With harmonic transition-state theory on rev-vdW-DF2, we obtain for MoF* + H* → Mo* + HF* on the silicon-terminated (112) surface of tetragonal MoSi2 (remark: this method missed its lab check on barriers; the saddle is only one stage's, and another may be higher; DFT didn't follow the whole path) a log10 of the forward rate constant in s⁻¹ (200 °C, per site at unit coverages) of -8.8, a log10 of the forward rate constant in s⁻¹ (300 °C, per site at unit coverages) of -4.9, a log10 of the forward rate constant in s⁻¹ (400 °C, per site at unit coverages) of -2.1 and a log10 of the backward rate constant in s⁻¹ (300 °C, per site at unit coverages) of 12.4.

With ωB97M(2) with measured sublimation enthalpies and rev-vdW-DF2's formation energy of the solid, we obtain for the reaction 2 PtCl2(CO)2(g) + 4 Si2Cl6(g) → Pt2Si(s) + 7 SiCl4(g) + 4 CO(g) (remark: the same calculation in ωB97M-V missed its lab check) a reaction enthalpy at 298 K of -5.11 eV.